DFT results

triclinic KCdSbBrF$_{5}$ (P1, No. 1)
functional: PBEsol
lowest ω$_{opt}$(Γ) (< 0 if imaginary): 46.36 cm-1
one-third of the trace of the high-frequency dielectric tensor: 2.640
direction-averaged n(0): 1.625

tetragonal Pd$_{2}$PtSn (P4/mmm, No. 123), (001) biaxial strain, ε$_{∥}$ = -4.5%, ε$_{⊥}$ = 0
functional: MACE-MPA-0 (machine-learned potential)
lowest ω$_{opt}$(Γ) (< 0 if imaginary): 115.7 cm-1

tetragonal Pd$_{2}$HgCu$_{3}$ (P4/mmm, No. 123)
functional: r2SCAN
lowest ω$_{opt}$(Γ) (< 0 if imaginary): 76.19 cm-1

monoclinic Sr$_{2}$HfPtO$_{6}$ (C2/m, No. 12)
functional: SevenNet-l3i5 (machine-learned potential)
lowest ω$_{opt}$(Γ) (< 0 if imaginary): 48.49 cm-1